Calculations on KCsI$_2$O$_6$ [Pm] (+1.5% biaxial strain in the (001) plane) with HSE06 yield a lattice constant a of 4.648 Å, a lattice constant b of 6.586 Å, a lattice constant c of 6.524 Å, a density of 4.341 g/cm³, a mean distance to the nearest neighbour of 2.050 Å and a shortest distance from K to its first shell of neighbours of 2.922 Å.
With PBEsol, we obtain for Al$_3$CuNi [Imm2] a density of states within about 0.2 eV of the Fermi level of 0.291 states/eV per atom.
With PET-MAD-S 1.6 (machine-learned potential), we obtain for SnTl$_4$Se$_8$ [R3m] (remark: without LO-TO splitting) a highest zone-center phonon of 195 cm-1.
With r2SCAN, we obtain for NdRh6Ge4 [P-6m2] (under 16 GPa) a density of states within about 0.4 eV of the Fermi level of 0.356 states/eV per atom.